First-principles data

1. ZrGeAs [P4/nmm], (001) surface: RPBE adsorption energy of H by RPBE -0.19 eV
2. MoY₂O₆ (013) [P2/c], on: anion, u: Mo 0: r2SCAN+U with 0 eV on Mo adsorption energy of H on an anion -1.48 eV
3. GaTaNa₁₀P₆ [Cm]: r2SCAN formation energy -0.55 eV per atom
4. CuThCsPo₃ [P2₁/m]: r2SCAN+rVV10 bulk modulus 21 GPa
5. Mo₃ZrO₈ (0001) [P3̄m1]: r2SCAN ionization potential 6.31 eV
6. LiIn5Se4S4 [F-43m], neutral In vacancy: r2SCAN+rVV10 change of the net moment by a vacancy 1 μB
7. V₈Hf₃RaO₂₄ [P1̄]: r2SCAN+U volume 14.1 Å³ per atom
8. ZnYC₆ [P6/mmm]: r2SCAN+D4 formation energy -0.13 eV per atom
9. Sr₂PI [R3̄m]: r2SCAN formation energy -1.68 eV per atom
10. Zr₂PdTe₄ [C2/m]: r2SCAN calculated band gap 0.00 eV
11. potassium tetrachromate (201̄) [P2₁/c], ISPIN = 1: r2SCAN surface energy 0.16 J/m²
12. Pd₈Ta₄C [Cmmm]: r2SCAN net magnetic moment 0.00 μB per atom
13. SrPoO₃ [P2₁2₁2₁]: r2SCAN shear modulus 25 GPa, Young's modulus 65 GPa
14. PtNi₁₅Mg₈O₂₄ [Cmm2]: r2SCAN+U net magnetic moment 0.04 μB per atom
15. Pt₂Ir₂Li [P3̄m1]: LDA shear modulus 107 GPa, Young's modulus 278 GPa
16. ScK₃As₂ [Ibam]: r2SCAN shear modulus 11 GPa, Young's modulus 27 GPa
17. Ba₂₄KSb₆I₂₉ [C2/m]: HSEsol formation energy -1.77 eV per atom
18. AlLiGe₂P₄ (001) [I4̄]: r2SCAN surface energy 0.76 J/m²
19. V₁₉TiO₂₀ (132) [P1̄], on: cation: r2SCAN+U adsorption energy of CO on a metal or metalloid ion -1.58 eV, adsorption energy of H2O on a metal or metalloid ion -0.96 eV, adsorption energy of CO on a metal or metalloid ion less that of H2O -0.62 eV
20. Hf₅Lu₇K₆CsO₂₄ [P1]: r2SCAN bulk modulus 70 GPa
21. silicon(IV) sulfide [P2₁/c]: r2SCAN+D4 density 2.21 g/cm³, energy above competing phases -457 meV/atom [experiment: SiS2 (orthorhombic, Ibam): density 2.04 g/cm³]
22. Ba₄PoO₆ [R3̄c]: HSE06 calculated least direct gap 3.10 eV, calculated band gap with spin-orbit coupling 2.70 eV
23. Si₃₉C₄₁ [P4̄], ion: Cu, by: interstitial, directions: 1: a learned potential (on structures that it relaxed and DFT didn't) migration barrier for interstitial Cu along the easiest path, by a learned potential 0.85 eV
24. β-mercury(II) sulfide (100) [F4̄3m]: r2SCAN (remark: on (100), next to Hg and S) barrier to splitting gaseous H2 in r2SCAN 1.24 eV, transition-state energy for splitting H2 in r2SCAN 1.24 eV, energy of H2's fragments side by side in r2SCAN 0.48 eV
25. BiPt₂Sb₃ [R3̄]: r2SCAN net magnetic moment 0.00 μB per atom
26. VS2 [P3]: r2SCAN+rVV10 barrier to sliding 0.29 meV/Å², barrier to sliding, at the harder gap if there are two 0.30 meV/Å²
27. ScNaTe₂ (101̄4) [R3̄m], slab: large: learned potential, on a structure that it relaxed and DFT didn't adsorption energy of CO by a learned potential, on a structure that it relaxed and DFT didn't -0.57 eV
28. Ga₂Sr₃As₂S₂ [R3̄m]: r2SCAN density 4.41 g/cm³, energy above competing phases 18 meV/atom, cohesive energy 4.04 eV/atom
29. Ta₁₆Al₇BeO₄₈ [Cmmm]: r2SCAN calculated band gap 0.54 eV
30. OsPrSi [P4/nmm]: r2SCAN (remark: 4f moments left out) net magnetic moment 0.00 μB per atom
31. HoRhBi [P-62m]: r2SCAN shear modulus 44 GPa, Young's modulus 117 GPa
32. indium(II) telluride [P6₃/mmc]: r2SCAN+rVV10 formation energy -0.44 eV per atom [experiment: InTe (I4/mcm): formation enthalpy -17.2 kcal/mol, or -0.373 eV/atom (298 K)]